Simulation summary

Q: What does DFT-PBEsol give for the band of the bend of SiH bonded to Ge and two Si (2 modes per cell) at the reacting site after the step Cl* + H* → HCl(g) (with one atom from each of two neighbouring top atoms that aren't dimerised (SiH-Cl and GeH-H); each site atom also has an outer H) on Si(001)-2×1 with adsorbed H on all spectator sites (simulation cell of 2.4 nm²) (remark: the product may have lower forms)?
A: The ω_harm (intensity-weighted mean) is 586 1/cm.

Q: What does r2SCAN+rVV10 give for the band of the antisymmetric C-H stretch of CH3 bonded to N (the lower in wavenumber of 2 such; 3 modes per cell) at the reacting site before the step O-H* + O-Hf(NEtMe)3* → (O)2Hf(NEtMe)2* + HNEtMe (earlier: Hf(NEtMe)4 binds at O-H and loses NEtMe as HNEtMe) on amorphous SiO₂ with a surface OH density of 4.1 nm⁻² (simulation cell of 1.5 nm²) (remark: such values missed their lab check in r2SCAN+rVV10; one small patch, and a learned potential made the glass)?
A: The ω_harm (intensity-weighted mean) is 3004 1/cm, the anharmonic vibrational frequency in the Morse approximation is 2870 1/cm and the harmonic frequency of the deuterated isotopologue (D replacing H) is 2225 1/cm.